Relaxed structures from a DFT study of interstitial O near the interface of Al2SiO5 on GaN(0001)

They can include metastable forms and reference structures, such as a clean host or a free molecule. Learned potentials proposed many of the starting structures, and made any amorphous part.

A periodic cell (Al30Ga75H4N75O77Si15, charge -1, net moment 1 μB), relaxed in HSE06:
276
Lattice="11.4785 0 0 -0.4415 11.47 0 0.5053 -0.5656 23.5528" pbc="T T T"
N 0.454 1.699 0.038
N 2.659 3.986 0.007
N 11.14 4.765 0.028
N 4.99 6.321 0.001
N 3.564 0.925 0.106
N 8.015 5.589 0.058
N 10.235 7.878 0.119
N 7.203 8.684 0.094
N 0.969 10.179 0.057
N 9.36 10.908 0.109
Ga 5.367 1.449 0.529
Ga 7.553 3.744 0.473
Ga 4.429 4.565 0.534
Ga 3.619 7.581 0.548
Ga 8.409 0.723 0.552
Ga 2.233 2.244 0.65
Ga 1.402 5.306 0.597
Ga 9.839 6.037 0.637
Ga 6.682 6.912 0.634
Ga 5.808 9.898 0.592
Ga 2.785 10.576 0.618
Ga 10.662 3.018 0.653
Ga 0.537 8.384 0.676
Ga 8.906 9.132 0.749
Ga -0.353 11.428 0.713
N 8.45 0.708 2.527
N 5.38 1.48 2.499
N 7.558 3.762 2.457
N 4.493 4.518 2.514
N 3.598 7.582 2.538
N 0.077 -0.058 2.637
N 2.268 2.226 2.6
N 10.665 3 2.6
N 1.412 5.32 2.568
N 9.796 6.063 2.588
N 6.707 6.842 2.589
N 0.536 8.364 2.608
N 5.816 9.906 2.571
N 2.734 10.639 2.584
N 8.925 9.135 2.667
Ga 6.693 0.211 3.191
Ga 3.614 0.959 3.188
Ga 0.514 1.731 3.245
Ga 8.881 2.497 3.161
Ga 5.81 3.259 3.153
Ga 2.73 4.021 3.175
Ga 11.128 4.789 3.198
Ga 8.016 5.542 3.166
Ga 4.929 6.308 3.154
Ga 1.861 7.083 3.22
Ga 10.247 7.844 3.236
Ga 7.133 8.628 3.215
Ga 4.056 9.364 3.19
Ga 0.979 10.148 3.243
Ga 9.338 10.931 3.243
N 8.903 2.494 5.122
N 5.821 3.259 5.113
N 2.734 4.014 5.137
N 11.13 4.782 5.148
N 8.03 5.54 5.125
N 4.932 6.311 5.118
N 6.705 0.211 5.15
N 3.618 0.964 5.153
N 0.526 1.723 5.194
N 1.855 7.087 5.167
N 10.251 7.854 5.181
N 7.143 8.62 5.166
N 4.055 9.377 5.154
N 0.972 10.154 5.189
N 9.354 10.923 5.186
Ga 6.697 6.821 5.748
Ga 11.561 -0.058 5.835
Ga 8.47 0.723 5.798
Ga 5.378 1.485 5.778
Ga 2.298 2.239 5.805
Ga 10.669 3.001 5.775
Ga 7.583 3.759 5.764
Ga 4.495 4.532 5.761
Ga 1.42 5.294 5.772
Ga 9.802 6.057 5.758
Ga 3.629 7.59 5.782
Ga 0.544 8.37 5.809
Ga 8.912 9.13 5.792
Ga 5.816 9.893 5.789
Ga 2.741 10.652 5.812
N 5.38 1.489 7.727
N 10.682 2.992 7.725
N 7.595 3.75 7.715
N 4.492 4.527 7.713
N 1.425 5.295 7.715
N 9.82 6.061 7.7
N 6.702 6.819 7.694
N 3.636 7.59 7.727
N 8.923 9.127 7.742
N 5.822 9.897 7.741
N 11.558 -0.065 7.798
N 8.49 0.717 7.751
N 2.296 2.233 7.776
N 0.564 8.39 7.756
N 2.741 10.655 7.777
Ga 6.713 0.223 8.35
Ga 11.142 4.775 8.329
Ga 8.041 5.551 8.293
Ga 10.271 7.853 8.329
Ga 7.15 8.599 8.343
Ga 3.638 0.961 8.408
Ga 0.516 1.727 8.396
Ga 8.93 2.499 8.392
Ga 5.819 3.274 8.363
Ga 2.736 4.034 8.389
Ga 4.944 6.302 8.363
Ga 1.872 7.077 8.357
Ga 4.061 9.363 8.401
Ga 9.342 10.898 8.428
Ga 0.985 10.168 8.456
N 8.067 5.557 10.213
N 6.721 0.245 10.279
N 5.821 3.293 10.307
N 11.152 4.76 10.262
N 4.949 6.279 10.304
N 1.873 7.071 10.279
N 10.314 7.845 10.255
N 7.146 8.582 10.278
N 3.656 0.964 10.377
N 0.507 1.721 10.36
N 8.951 2.51 10.361
N 2.717 4.039 10.358
N 4.068 9.345 10.351
N 9.312 10.886 10.412
N 0.984 10.207 10.463
Ga 9.838 6.068 10.788
Ga 5.433 1.498 10.946
Ga 2.286 2.236 10.897
Ga 7.598 3.814 10.879
Ga 6.718 6.792 10.868
Ga 0.582 8.354 10.915
Ga 5.85 9.895 10.879
Ga 11.496 -0.034 11.046
Ga 8.443 0.738 10.993
Ga 10.712 3.036 11.007
Ga 4.489 4.543 11.014
Ga 1.381 5.327 10.962
Ga 3.634 7.55 11.002
Ga 8.916 9.031 10.976
Ga 2.814 10.638 11.087
H 9.068 8.653 12.451
O 9.798 5.753 12.599
O 6.866 6.406 12.648
O 6.079 10.268 12.602
O 7.608 3.831 12.741
O 3.587 7.108 12.746
O 1.016 8.282 12.708
O 5.552 1.813 12.819
O 2.274 2.05 12.765
O 4.213 4.134 12.848
O 1.029 5.529 12.822
O 11.121 0.381 12.911
O 8.373 1.068 12.89
O 11.153 3.171 12.901
O 3.31 10.632 12.861
Al 8.257 5.449 13.449
Al 3.937 2.29 13.511
Al 7.179 2.28 13.526
Al 0.644 1.787 13.576
Al 10.99 4.848 13.591
Al 2.198 6.631 13.641
Al 9.552 0.107 13.868
O 8.226 9.988 14.009
Si 6.542 10.001 14.079
Si 0.651 8.85 14.171
Al 6.379 6.994 14.271
Si 4.246 4.783 14.406
Si 2.912 10.856 14.383
O 10.593 8.825 14.48
O 1.384 10.26 14.471
O 9.261 4.491 14.616
O 8.164 6.956 14.594
O 5.994 8.601 14.63
O 3.62 0.969 14.713
O 2.879 5.484 14.804
O 5.559 5.577 14.811
Al 8.941 8.527 14.872
O 4.201 3.242 15.039
O 1.41 7.606 15.003
O 6.599 -0.349 15.146
O 0.883 1.67 15.24
O 7.218 2.584 15.216
O 11.304 5.378 15.431
O 9.729 0.612 15.467
O 3.613 10.251 15.772
Si 9.826 4.811 16.088
Al 3.945 2 16.343
Al 0.666 6.663 16.34
O 8.695 9.095 16.452
Al 5.273 10.874 16.624
Si 6.801 2.372 16.722
Al 1.171 1.119 16.822
O 5.528 1.309 16.79
O 10.004 3.42 16.879
O 9.301 5.962 17.032
O 0.797 10.675 17.031
Al 9.425 0.801 17.084
O 2.879 0.918 17.238
O 11.386 7.971 17.224
Al 2.679 10.572 17.341
O 1.334 2.997 17.544
O 3.976 3.512 17.477
O 7.902 1.524 17.637
O 1.642 5.873 17.596
O 6.504 3.634 17.651
O 6.658 6.805 17.737
O 6.513 9.904 17.697
Al 2.441 4.293 17.936
Si 0.448 9.311 17.892
Si 8.093 9.444 17.852
O 11.037 1.194 18.021
O 3.988 6.626 17.961
Al 11.187 3.038 18.053
O 2.079 8.939 18.106
O 4.232 10.655 18.143
Al 8.299 6.582 18.328
O 8.863 10.905 18.313
Al 2.478 7.227 18.552
Si 5.39 6.923 18.682
Al 5.244 3.978 18.852
O 8.411 8.277 18.899
O 11.175 9.881 19.175
Al 5.442 10.073 19.258
Al 10.706 -0.161 19.358
O 11.07 4.149 19.366
Al 7.481 1.643 19.507
O 3.389 3.929 19.47
O 5.081 8.329 19.492
O 8.602 5.343 19.603
O 6.904 0.005 19.715
O 8.973 2.613 19.702
O 5.592 5.587 19.682
Si 9.555 4.145 19.952
O 6.19 2.778 20.081
O 1.907 7.011 20.135
O 10.714 0.804 20.889
O 5.382 10.15 21.194
O 1.66 -0.382 21.256
O 1.307 2.654 21.278
O 8.006 9.948 21.309
Si 7.249 -0.437 21.448
O 7.876 1.169 21.377
O 4.169 1.872 21.444
O 2.137 4.833 21.446
O 9.301 7.447 21.389
O 2.92 9.123 21.373
O 9.982 3.741 21.514
O 11.482 5.994 21.486
O 3.957 6.799 21.505
O 6.314 7.45 21.485
Al 4.622 8.546 21.545
O 0.226 8.636 21.533
Al 9.449 1.958 21.561
Si 5.524 2.724 21.612
Al 3.046 3.309 21.553
O 4.837 4.2 21.599
Al 0.35 4.256 21.648
Al 5.447 5.891 21.563
Si 2.359 6.44 21.563
Al 0.862 1.04 21.729
Al 7.835 8.25 21.736
Si 1.496 9.617 21.831
Si 10.783 7.355 21.908
H 4.033 0.422 22.637
H 8.604 5.1 22.6
H 9.845 10.271 22.645
N 6.246 2.659 23.252
N 7.165 -0.364 23.369
N 2.267 6.581 23.406
N 9.438 1.917 23.474
N 4.596 8.768 23.532

A periodic cell (Al30Ga75H4N75O77Si15, charge -2), relaxed in HSE06:
276
Lattice="11.4785 0 0 -0.4415 11.47 0 0.5053 -0.5656 23.5528" pbc="T T T"
N 0.456 1.722 0.025
N 2.666 4.012 0.018
N 4.992 6.351 0.021
N 3.565 0.94 0.112
N 11.126 4.78 0.054
N 8.011 5.602 0.061
N 10.235 7.891 0.121
N 7.203 8.703 0.106
N 0.968 10.202 0.058
N 9.363 10.923 0.111
Ga 5.368 1.461 0.537
Ga 7.548 3.751 0.468
Ga 4.423 4.586 0.517
Ga 8.406 0.734 0.552
Ga 2.241 2.28 0.625
Ga 1.411 5.322 0.572
Ga 9.833 6.054 0.641
Ga 6.682 6.929 0.636
Ga 3.627 7.604 0.556
Ga 5.808 9.917 0.598
Ga 2.787 10.594 0.612
Ga 0.092 -0.016 0.704
Ga 10.659 3.028 0.651
Ga 0.531 8.411 0.682
Ga 8.91 9.147 0.747
N 8.451 0.719 2.532
N 5.381 1.49 2.509
N 7.56 3.773 2.459
N 4.498 4.533 2.519
N 3.599 7.6 2.549
N 0.077 -0.043 2.633
N 2.267 2.238 2.595
N 10.665 3.009 2.602
N 1.409 5.338 2.568
N 9.793 6.078 2.595
N 6.712 6.856 2.596
N 0.533 8.382 2.615
N 5.816 9.919 2.58
N 2.734 10.652 2.584
N 8.927 9.149 2.669
Ga 5.809 3.273 3.149
Ga 4.93 6.32 3.149
Ga 6.694 0.223 3.193
Ga 3.611 0.974 3.181
Ga 0.519 1.745 3.239
Ga 8.882 2.508 3.157
Ga 2.73 4.036 3.155
Ga 11.131 4.802 3.188
Ga 8.016 5.552 3.165
Ga 1.859 7.096 3.214
Ga 10.246 7.857 3.236
Ga 7.135 8.64 3.214
Ga 4.056 9.378 3.192
Ga 0.979 10.165 3.239
Ga 9.341 10.944 3.239
N 8.905 2.501 5.121
N 5.824 3.267 5.114
N 2.734 4.023 5.13
N 11.13 4.79 5.144
N 8.031 5.547 5.127
N 4.934 6.321 5.118
N 6.708 0.22 5.154
N 3.618 0.972 5.152
N 0.527 1.731 5.192
N 1.855 7.098 5.166
N 10.252 7.864 5.183
N 7.146 8.63 5.168
N 4.056 9.388 5.157
N 0.972 10.165 5.189
N 9.356 10.931 5.185
Ga 6.699 6.829 5.743
Ga 11.563 -0.048 5.832
Ga 8.473 0.731 5.795
Ga 5.378 1.493 5.773
Ga 2.299 2.249 5.797
Ga 10.671 3.009 5.769
Ga 7.585 3.766 5.761
Ga 4.495 4.54 5.751
Ga 1.42 5.302 5.762
Ga 9.803 6.064 5.754
Ga 3.629 7.599 5.777
Ga 0.546 8.379 5.806
Ga 8.914 9.139 5.791
Ga 5.817 9.901 5.786
Ga 2.741 10.663 5.81
N 8.494 0.722 7.748
N 5.381 1.492 7.724
N 10.683 2.996 7.722
N 7.599 3.753 7.711
N 4.493 4.532 7.706
N 1.425 5.3 7.707
N 9.822 6.065 7.697
N 6.706 6.823 7.69
N 3.637 7.596 7.723
N 8.926 9.133 7.742
N 5.825 9.901 7.739
N 11.56 -0.061 7.796
N 2.297 2.236 7.77
N 0.565 8.396 7.754
N 2.741 10.659 7.775
Ga 6.717 0.226 8.344
Ga 11.144 4.778 8.325
Ga 8.044 5.554 8.289
Ga 10.273 7.856 8.327
Ga 7.152 8.603 8.339
Ga 3.639 0.965 8.405
Ga 0.517 1.732 8.391
Ga 8.933 2.503 8.392
Ga 5.822 3.279 8.353
Ga 2.736 4.039 8.378
Ga 4.945 6.307 8.354
Ga 1.872 7.081 8.352
Ga 4.063 9.367 8.396
Ga 9.345 10.903 8.429
Ga 0.986 10.171 8.457
N 8.071 5.555 10.208
N 6.728 0.244 10.271
N 5.826 3.294 10.294
N 2.715 4.039 10.342
N 11.153 4.759 10.257
N 4.952 6.283 10.292
N 1.873 7.072 10.273
N 10.317 7.843 10.252
N 7.15 8.582 10.274
N 4.071 9.347 10.344
N 3.658 0.964 10.375
N 0.506 1.72 10.354
N 8.954 2.51 10.362
N 9.315 10.888 10.411
N 0.985 10.205 10.464
Ga 9.84 6.066 10.788
Ga 5.441 1.5 10.931
Ga 2.285 2.239 10.888
Ga 7.598 3.813 10.881
Ga 6.721 6.791 10.861
Ga 0.583 8.352 10.921
Ga 5.853 9.895 10.874
Ga 11.499 -0.033 11.049
Ga 8.445 0.737 10.999
Ga 10.716 3.035 11.01
Ga 4.49 4.545 10.996
Ga 1.382 5.326 10.958
Ga 3.635 7.551 10.995
Ga 8.92 9.032 10.973
Ga 2.817 10.635 11.089
H 9.08 8.654 12.446
O 9.801 5.744 12.596
O 6.877 6.401 12.636
O 6.095 10.272 12.592
O 7.611 3.822 12.742
O 3.588 7.109 12.734
O 1.009 8.264 12.711
O 5.567 1.793 12.798
O 2.268 2.036 12.75
O 4.216 4.128 12.803
O 1.028 5.518 12.814
O 11.124 0.373 12.911
O 8.378 1.063 12.894
O 11.157 3.163 12.901
O 3.304 10.586 12.859
Al 3.942 2.243 13.482
Al 7.178 2.274 13.54
Al 8.261 5.439 13.451
Al 0.648 1.778 13.586
Al 10.992 4.84 13.6
Al 2.212 6.606 13.636
Al 9.554 0.092 13.869
O 8.232 9.968 14.005
Si 6.547 9.988 14.072
Si 0.657 8.812 14.186
Al 6.377 6.979 14.262
Si 4.26 4.745 14.379
Si 2.911 10.83 14.386
O 10.597 8.791 14.488
O 1.386 10.224 14.484
O 9.278 4.488 14.611
O 8.161 6.94 14.591
O 5.989 8.586 14.603
O 3.612 0.94 14.684
O 2.893 5.448 14.773
O 5.571 5.55 14.78
Al 8.944 8.506 14.875
O 4.247 3.196 14.954
O 1.423 7.564 15.003
O 6.164 11.105 15.139
O 0.879 1.661 15.249
O 7.221 2.595 15.229
O 11.317 5.356 15.442
O 9.726 0.585 15.468
O 3.62 10.227 15.771
Si 9.836 4.789 16.095
Al 3.956 2.059 16.348
Al 0.735 6.593 16.369
O 8.691 9.069 16.451
Al 5.267 10.877 16.618
Si 6.794 2.363 16.736
Al 1.189 1.122 16.84
O 5.526 1.296 16.764
O 10.016 3.387 16.857
O 9.282 5.923 17.041
Al 9.418 0.765 17.087
O 0.808 10.659 17.054
O 2.904 0.905 17.201
O 11.442 7.922 17.234
Al 2.685 10.563 17.344
O 3.974 3.552 17.362
O 7.903 1.498 17.627
O 1.322 2.906 17.619
O 1.672 5.783 17.644
O 6.488 3.573 17.726
O 6.653 6.802 17.739
O 6.509 9.892 17.689
O 3.987 6.718 17.931
Si 0.465 9.282 17.907
Si 8.084 9.418 17.851
O 11.005 1.159 18.031
Al 11.16 3.002 18.072
Al 2.486 4.151 18.067
O 2.088 8.924 18.142
O 4.237 10.654 18.145
Al 8.283 6.558 18.338
O 8.853 10.87 18.312
Al 2.459 7.182 18.573
Si 5.38 6.925 18.681
Al 5.098 3.923 18.836
O 8.408 8.256 18.899
O 11.159 9.847 19.174
O 11.032 4.157 19.338
Al 5.451 10.077 19.255
Al 10.692 -0.189 19.36
Al 7.449 1.672 19.493
O 5.113 8.334 19.523
O 3.359 3.888 19.612
O 8.579 5.349 19.638
O 6.911 0.013 19.709
O 8.955 2.616 19.697
O 5.538 5.578 19.665
Si 9.539 4.148 19.961
O 6.159 2.759 20.109
O 1.902 6.99 20.172
O 10.706 0.792 20.887
O 1.272 2.686 21.247
O 5.38 10.171 21.2
O 1.651 -0.376 21.252
O 8.002 9.97 21.312
Si 7.245 -0.416 21.443
O 7.866 1.178 21.388
Al 3.043 3.383 21.356
O 9.297 7.514 21.393
O 2.925 9.13 21.38
O 4.142 1.896 21.475
O 9.97 3.722 21.517
Al 5.462 5.893 21.544
O 11.363 5.967 21.461
O 3.974 6.811 21.526
O 6.328 7.45 21.495
O 0.246 8.623 21.54
Al 4.634 8.557 21.537
Al 9.442 1.95 21.555
Si 5.508 2.727 21.635
O 2.079 4.874 21.595
Si 2.386 6.46 21.601
Al 0.866 1.066 21.709
O 4.884 4.221 21.659
Al 0.327 4.268 21.683
Al 7.826 8.278 21.747
Si 1.499 9.626 21.83
Si 10.771 7.36 21.904
H 4.038 0.452 22.643
H 8.602 5.111 22.603
H 9.844 10.288 22.647
N 6.248 2.659 23.275
N 7.164 -0.353 23.38
N 2.273 6.629 23.435
N 9.436 1.923 23.477
N 4.601 8.789 23.535

A periodic cell (Al30Ga75H4N75O77Si15, charge -2), relaxed in HSE06:
276
Lattice="11.4785 0 0 -0.4415 11.47 0 0.5053 -0.5656 23.5528" pbc="T T T"
N 0.437 1.706 0.023
N 11.118 4.758 0.027
N 4.96 6.303 0.003
N 0.972 10.185 0.046
N 3.557 0.941 0.085
N 8.019 5.582 0.119
N 10.247 7.871 0.099
N 7.2 8.684 0.121
N 9.356 10.906 0.125
Ga 3.639 7.574 0.542
Ga 8.389 0.711 0.575
Ga 5.345 1.478 0.604
Ga 2.236 2.285 0.597
Ga 10.629 3.011 0.636
Ga 7.522 3.747 0.564
Ga 4.453 4.533 0.553
Ga 1.403 5.309 0.553
Ga 9.83 6.038 0.63
Ga 6.665 6.887 0.633
Ga 5.803 9.899 0.611
Ga 2.794 10.582 0.591
Ga 0.544 8.387 0.656
Ga 8.918 9.117 0.748
Ga -0.348 11.433 0.705
N 8.445 0.703 2.547
N 7.571 3.761 2.537
N 3.599 7.591 2.544
N 0.078 -0.058 2.631
N 5.368 1.467 2.564
N 2.266 2.232 2.572
N 10.657 2.995 2.591
N 4.487 4.524 2.551
N 1.404 5.323 2.553
N 9.797 6.068 2.592
N 6.703 6.841 2.6
N 0.537 8.367 2.595
N 5.814 9.906 2.587
N 2.734 10.643 2.568
N 8.93 9.131 2.669
Ga 6.688 0.205 3.215
Ga 3.597 0.961 3.192
Ga 0.517 1.736 3.224
Ga 8.887 2.49 3.183
Ga 5.803 3.262 3.174
Ga 2.722 4.027 3.162
Ga 11.128 4.789 3.18
Ga 8.021 5.55 3.18
Ga 4.924 6.311 3.159
Ga 1.861 7.081 3.204
Ga 10.255 7.842 3.231
Ga 7.135 8.623 3.211
Ga 4.051 9.367 3.189
Ga 0.983 10.147 3.228
Ga 9.342 10.926 3.239
N 8.911 2.486 5.14
N 5.821 3.258 5.136
N 2.729 4.012 5.135
N 11.132 4.778 5.14
N 8.035 5.544 5.141
N 4.933 6.314 5.128
N 6.71 0.207 5.171
N 3.61 0.961 5.16
N 0.529 1.721 5.182
N 1.855 7.086 5.159
N 10.258 7.854 5.18
N 7.148 8.62 5.167
N 4.055 9.379 5.156
N 0.976 10.152 5.18
N 9.36 10.918 5.186
Ga 6.699 6.823 5.747
Ga 11.568 -0.059 5.825
Ga 8.477 0.716 5.802
Ga 5.374 1.482 5.777
Ga 2.296 2.24 5.802
Ga 10.678 2.999 5.77
Ga 7.588 3.758 5.762
Ga 4.491 4.533 5.756
Ga 1.419 5.293 5.763
Ga 9.81 6.056 5.754
Ga 3.627 7.591 5.778
Ga 0.549 8.369 5.803
Ga 8.917 9.126 5.788
Ga 5.817 9.887 5.789
Ga 2.74 10.651 5.812
N 5.38 1.483 7.728
N 10.692 2.989 7.721
N 7.603 3.747 7.713
N 4.493 4.526 7.71
N 1.429 5.295 7.709
N 9.83 6.058 7.697
N 6.707 6.818 7.694
N 3.637 7.59 7.725
N 8.93 9.122 7.74
N 5.826 9.889 7.741
N 11.567 -0.069 7.793
N 8.5 0.711 7.753
N 2.299 2.23 7.774
N 0.57 8.389 7.752
N 2.744 10.65 7.777
Ga 6.719 0.217 8.337
Ga 5.823 3.272 8.347
Ga 11.15 4.77 8.326
Ga 8.05 5.55 8.282
Ga 10.28 7.848 8.325
Ga 7.157 8.596 8.34
Ga 3.638 0.956 8.407
Ga 0.521 1.723 8.393
Ga 8.941 2.496 8.382
Ga 2.738 4.032 8.382
Ga 4.947 6.301 8.354
Ga 1.875 7.075 8.356
Ga 4.065 9.36 8.401
Ga 9.354 10.891 8.424
Ga 0.991 10.163 8.459
N 8.08 5.556 10.199
N 6.731 0.238 10.262
N 8.964 2.505 10.349
N 5.831 3.29 10.288
N 2.72 4.034 10.346
N 11.16 4.752 10.258
N 4.956 6.278 10.292
N 1.879 7.067 10.278
N 10.327 7.838 10.251
N 7.157 8.579 10.276
N 3.658 0.956 10.378
N 0.513 1.716 10.355
N 4.076 9.342 10.35
N 9.328 10.878 10.407
N 0.994 10.199 10.467
Ga 9.849 6.062 10.783
Ga 5.442 1.494 10.916
Ga 2.29 2.233 10.894
Ga 7.609 3.813 10.854
Ga 6.726 6.786 10.854
Ga 0.591 8.347 10.928
Ga 5.859 9.892 10.873
Ga 11.51 -0.037 11.048
Ga 8.454 0.73 10.968
Ga 10.721 3.03 11.012
Ga 4.497 4.54 10.997
Ga 1.389 5.321 10.96
Ga 3.642 7.545 10.998
Ga 8.929 9.024 10.971
Ga 2.823 10.629 11.102
H 9.092 8.639 12.443
O 9.812 5.746 12.592
O 6.877 6.39 12.627
O 6.087 10.288 12.59
O 7.635 3.824 12.711
O 3.596 7.107 12.738
O 1.022 8.269 12.722
O 5.564 1.792 12.782
O 2.274 2.039 12.758
O 4.223 4.127 12.807
O 1.034 5.521 12.815
O 11.144 0.373 12.91
O 8.391 1.054 12.857
O 11.163 3.163 12.907
O 3.3 10.585 12.878
Al 8.269 5.437 13.439
Al 3.949 2.25 13.487
Al 7.19 2.267 13.471
Al 0.656 1.782 13.601
Al 11 4.844 13.601
Al 2.216 6.612 13.639
Al 9.563 0.092 13.838
O 8.236 9.975 13.984
Si 6.55 9.995 14.065
Al 6.381 6.98 14.249
Si 0.666 8.816 14.198
Si 4.263 4.755 14.381
Si 2.913 10.838 14.406
O 10.605 8.794 14.494
O 1.391 10.227 14.511
O 9.292 4.502 14.613
O 8.165 6.942 14.57
O 5.996 8.589 14.587
O 3.614 0.95 14.694
O 2.893 5.452 14.775
O 5.572 5.559 14.778
Al 8.946 8.506 14.848
O 4.254 3.208 14.963
O 1.435 7.569 15.014
O 6.614 -0.363 15.138
O 7.251 2.587 15.142
O 0.896 1.689 15.27
O 9.756 0.607 15.427
O 11.335 5.37 15.448
O 3.626 10.25 15.803
Si 9.846 4.827 16.094
Al 3.954 2.083 16.357
Al 0.759 6.597 16.386
O 8.669 9.068 16.419
Si 6.796 2.418 16.637
Al 5.27 10.907 16.614
O 5.539 1.334 16.734
Al 1.203 1.14 16.86
O 10.019 3.436 16.882
Al 9.435 0.783 17.04
O 9.298 5.984 17.013
O 0.821 10.69 17.08
O 2.918 0.929 17.224
O 11.495 7.942 17.262
O 3.96 3.559 17.394
Al 2.705 10.594 17.388
O 7.904 1.53 17.534
O 6.506 3.675 17.554
O 1.335 2.918 17.673
O 1.681 5.787 17.681
O 6.652 6.848 17.733
O 6.506 9.92 17.683
Si 8.08 9.433 17.82
O 3.975 6.833 17.868
Si 0.472 9.318 17.938
O 10.987 1.183 18.03
Al 11.166 3.018 18.081
Al 2.5 4.161 18.143
O 2.094 8.982 18.216
O 4.27 10.717 18.177
Al 8.286 6.59 18.316
O 8.848 10.89 18.252
Al 2.461 7.217 18.584
Si 5.359 6.943 18.652
Al 5.15 3.889 18.792
O 8.415 8.293 18.884
O 11.126 9.883 19.181
Al 7.376 1.68 19.293
Al 5.493 10.097 19.262
Al 10.636 -0.167 19.354
O 11 4.078 19.416
O 5.12 8.351 19.534
O 8.595 5.357 19.574
O 5.479 5.576 19.6
O 8.855 2.578 19.747
O 3.407 3.898 19.688
O 7.064 0.004 19.752
O 6.022 2.63 19.816
Si 9.476 4.129 19.984
O 1.963 6.951 20.191
O 10.585 0.788 20.908
O 1.274 2.615 21.233
O 5.331 10.214 21.178
O 1.631 -0.395 21.257
Al 3.005 3.304 21.372
O 11.271 5.928 21.404
O 9.315 7.626 21.373
O 2.943 9.079 21.383
O 7.976 10.082 21.403
Si 7.152 -0.366 21.509
O 7.454 1.452 21.525
O 9.892 3.709 21.541
Al 5.706 5.838 21.503
O 4.083 6.672 21.513
O 6.374 7.494 21.473
Al 4.665 8.506 21.505
O 0.287 8.578 21.511
Al 9.287 1.983 21.575
O 4.46 2.291 21.611
Si 6.03 2.734 21.61
Al 0.286 4.252 21.644
O 6.528 4.278 21.574
O 2.053 4.834 21.583
Si 2.483 6.399 21.595
Al 0.779 1.019 21.718
Al 7.846 8.351 21.778
Si 1.514 9.597 21.82
Si 10.774 7.346 21.878
H 4.091 0.438 22.62
H 8.522 5.008 22.655
H 9.828 10.282 22.66
N 7.125 -0.349 23.409
N 2.296 6.607 23.407
N 9.389 1.897 23.478
N 6.267 2.653 23.491
N 3.184 3.464 23.527
N 4.61 8.767 23.515
